DFT results

According to r²SCAN, VSr3O4N (space group P2_1/c, no. 14) has an average volume per atom of 15 Å³ per atom.

At the r²SCAN level, Pd2NaB2 (space group Fddd, no. 70) shows a calculated density of 5.81 g cm⁻³, a formation energy ΔE_cp relative to the most competing phases of 247 meV atom⁻¹, an energy of cohesion of 4.34 eV atom⁻¹ and a DOS at E_F of 0.26 per eV per atom.